Simulation summary

[DFT (r2SCAN)] Ag5Al6 intermetallic (C2/m) (remark: metallic, and in good metals electrons carry most of the heat): bulk over shear modulus = 2.50, longitudinal sound speed = 4.93 km/s, transverse sound speed = 2.52 km/s, mean sound speed = 2.82 km/s, Debye temperature = 330 K, minimum lattice thermal conductivity = 0.86 W/(m K)
[r2SCAN+U] FeAgLaCaO6 (P1): bulk over shear modulus = 2.66, longitudinal sound speed = 5.64 km/s, transverse sound speed = 2.82 km/s, mean sound speed = 3.17 km/s, Debye temperature = 407 K, minimum lattice thermal conductivity = 1.2 W/(m K)
[DFT (r2SCAN)] Rb2CoAgH6 (rubidium cobalt silver hydride) (P-3m1): bulk over shear modulus = 1.98, longitudinal sound speed = 3.29 km/s, transverse sound speed = 1.81 km/s, mean sound speed = 2.01 km/s, Debye temperature = 242 K, minimum lattice thermal conductivity = 0.63 W/(m K)
[DFT (r2SCAN)] Tl2Fe3S4 (thallium iron sulfide) (Ibam): bulk over shear modulus = 2.36, longitudinal sound speed = 3.30 km/s, transverse sound speed = 1.72 km/s, mean sound speed = 1.92 km/s, Debye temperature = 205 K, minimum lattice thermal conductivity = 0.48 W/(m K)
[DFT (r2SCAN)] ZrTi4Ir (C2/m) (remark: metallic, and in good metals electrons carry most of the heat): bulk over shear modulus = 2.05, longitudinal sound speed = 5.41 km/s, transverse sound speed = 2.94 km/s, mean sound speed = 3.28 km/s, Debye temperature = 378 K, minimum lattice thermal conductivity = 0.94 W/(m K)
[DFT (r2SCAN)] La2ScIr4Si3 (lanthanum scandium iridium silicide) (P-4m2) (remark: metallic, and in good metals electrons carry most of the heat): bulk over shear modulus = 2.52, longitudinal sound speed = 4.80 km/s, transverse sound speed = 2.44 km/s, mean sound speed = 2.74 km/s, Debye temperature = 309 K, minimum lattice thermal conductivity = 0.77 W/(m K)
[DFT (r2SCAN)] Hf4C2BiS (P-6m2) (remark: metallic, and in good metals electrons carry most of the heat): bulk over shear modulus = 1.79, longitudinal sound speed = 4.66 km/s, transverse sound speed = 2.64 km/s, mean sound speed = 2.93 km/s, Debye temperature = 343 K, minimum lattice thermal conductivity = 0.85 W/(m K)
[DFT (r2SCAN)] MgTaNbO6 (magnesium tantalum niobium oxide) (P21212): bulk over shear modulus = 1.91, longitudinal sound speed = 6.36 km/s, transverse sound speed = 3.53 km/s, mean sound speed = 3.93 km/s, Debye temperature = 521 K, minimum lattice thermal conductivity = 1.5 W/(m K)
[DFT (r2SCAN)] Ta5VMn4 intermetallic (P4/mmm) (remark: metallic, and in good metals electrons carry most of the heat): bulk over shear modulus = 2.01, longitudinal sound speed = 5.32 km/s, transverse sound speed = 2.91 km/s, mean sound speed = 3.24 km/s, Debye temperature = 397 K, minimum lattice thermal conductivity = 1.0 W/(m K)
[DFT (r2SCAN)] Sc3AuZn2 intermetallic (P-3m1) (remark: metallic, and in good metals electrons carry most of the heat): bulk over shear modulus = 2.05, longitudinal sound speed = 4.74 km/s, transverse sound speed = 2.58 km/s, mean sound speed = 2.88 km/s, Debye temperature = 322 K, minimum lattice thermal conductivity = 0.78 W/(m K)
[r2SCAN+rVV10] K2Li2PaSe4 (C2/m): bulk over shear modulus = 1.79, longitudinal sound speed = 3.53 km/s, transverse sound speed = 2.00 km/s, mean sound speed = 2.22 km/s, Debye temperature = 223 K, minimum lattice thermal conductivity = 0.48 W/(m K)
[DFT (r2SCAN)] YAgAuSi2 (yttrium silver gold silicide) (I-4m2) (remark: metallic, and in good metals electrons carry most of the heat): bulk over shear modulus = 2.05, longitudinal sound speed = 4.88 km/s, transverse sound speed = 2.65 km/s, mean sound speed = 2.96 km/s, Debye temperature = 334 K, minimum lattice thermal conductivity = 0.82 W/(m K)
[DFT (r2SCAN)] Ba2BiF8 (barium bismuth fluoride) (Imm2): bulk over shear modulus = 2.25, longitudinal sound speed = 3.73 km/s, transverse sound speed = 1.97 km/s, mean sound speed = 2.20 km/s, Debye temperature = 264 K, minimum lattice thermal conductivity = 0.69 W/(m K)
[DFT (r2SCAN)] Ti5WPd4 (P4/mmm) (remark: metallic, and in good metals electrons carry most of the heat): bulk over shear modulus = 4.64, longitudinal sound speed = 4.86 km/s, transverse sound speed = 1.99 km/s, mean sound speed = 2.25 km/s, Debye temperature = 267 K, minimum lattice thermal conductivity = 0.78 W/(m K)
[DFT (r2SCAN)] ScTi4Fe5 intermetallic (P4/mmm) (remark: metallic, and in good metals electrons carry most of the heat): bulk over shear modulus = 1.81, longitudinal sound speed = 7.06 km/s, transverse sound speed = 3.98 km/s, mean sound speed = 4.43 km/s, Debye temperature = 560 K, minimum lattice thermal conductivity = 1.5 W/(m K)
[DFT (r2SCAN)] Sr4Cu3Al (Pmm2) (remark: metallic, and in good metals electrons carry most of the heat): bulk over shear modulus = 2.56, longitudinal sound speed = 3.28 km/s, transverse sound speed = 1.66 km/s, mean sound speed = 1.86 km/s, Debye temperature = 179 K, minimum lattice thermal conductivity = 0.38 W/(m K)
[DFT (r2SCAN)] Zr3Ni2PtAl3 intermetallic (P-62m) (remark: metallic, and in good metals electrons carry most of the heat): bulk over shear modulus = 2.76, longitudinal sound speed = 5.49 km/s, transverse sound speed = 2.71 km/s, mean sound speed = 3.05 km/s, Debye temperature = 356 K, minimum lattice thermal conductivity = 0.94 W/(m K)
[DFT (r2SCAN)] Y3Rh2Si3 (yttrium rhodium silicide) (Cmcm) (remark: metallic, and in good metals electrons carry most of the heat): bulk over shear modulus = 1.68, longitudinal sound speed = 5.85 km/s, transverse sound speed = 3.38 km/s, mean sound speed = 3.75 km/s, Debye temperature = 417 K, minimum lattice thermal conductivity = 0.98 W/(m K)
[DFT (r2SCAN)] YCoSn3 intermetallic (I4mm) (remark: metallic, and in good metals electrons carry most of the heat): bulk over shear modulus = 4.56, longitudinal sound speed = 3.68 km/s, transverse sound speed = 1.51 km/s, mean sound speed = 1.71 km/s, Debye temperature = 180 K, minimum lattice thermal conductivity = 0.46 W/(m K)
[DFT (r2SCAN)] ZrPtSi2 (zirconium platinum silicide) (Cmcm) (remark: metallic, and in good metals electrons carry most of the heat): bulk over shear modulus = 2.15, longitudinal sound speed = 5.62 km/s, transverse sound speed = 3.01 km/s, mean sound speed = 3.36 km/s, Debye temperature = 394 K, minimum lattice thermal conductivity = 1.0 W/(m K)
[DFT (r2SCAN)] CaCd2As2 (calcium cadmium arsenide) (P-3m1): bulk over shear modulus = 1.69, longitudinal sound speed = 4.18 km/s, transverse sound speed = 2.40 km/s, mean sound speed = 2.67 km/s, Debye temperature = 274 K, minimum lattice thermal conductivity = 0.60 W/(m K)
[DFT (r2SCAN)] Pd6InSb2 (P-62m) (remark: metallic, and in good metals electrons carry most of the heat): bulk over shear modulus = 3.48, longitudinal sound speed = 4.23 km/s, transverse sound speed = 1.93 km/s, mean sound speed = 2.17 km/s, Debye temperature = 251 K, minimum lattice thermal conductivity = 0.68 W/(m K)
[DFT (r2SCAN)] Sr3CaAl8 intermetallic (R3m) (remark: metallic, and in good metals electrons carry most of the heat): bulk over shear modulus = 1.30, longitudinal sound speed = 5.90 km/s, transverse sound speed = 3.64 km/s, mean sound speed = 4.01 km/s, Debye temperature = 420 K, minimum lattice thermal conductivity = 0.91 W/(m K)
[DFT (r2SCAN)] Zr2TaFe intermetallic (P4mm) (remark: metallic, and in good metals electrons carry most of the heat): bulk over shear modulus = 2.39, longitudinal sound speed = 4.38 km/s, transverse sound speed = 2.27 km/s, mean sound speed = 2.54 km/s, Debye temperature = 286 K, minimum lattice thermal conductivity = 0.71 W/(m K)